Simulation summary

Crystal; System; Method; Remark; Core-level C 1s binding-energy shift (relative to C bonded to O and Co in gaseous CoCp(CO)2) [eV]; Final-state (screening) part of the C 1s shift (relative to C bonded to O and Co in gaseous CoCp(CO)2) [eV]
dried a-SiO₂ slab with a free OH coverage of 1.4 nm⁻² and strained Si exposed at the surface; "C atom (bonded to O and Co; one of 2 alike) of intact adsorbed CoCp(CO)2, coverage 0.69 per nm²"; r2SCAN ΔSCF on r2SCAN+rVV10 geometries; "not checked against measurements; one small patch, and a learned potential made the glass; the surface is metastable, as it has a lower form; at best metastable, as a reacted form is lower; less sure, as electrons probably drifted into a level that the hole pulls down"; 1.17; -0.65